DFT results

Within r²SCAN, V5CdTl4O15Cl in P4, tetragonal is found to have a static relative permittivity of 20.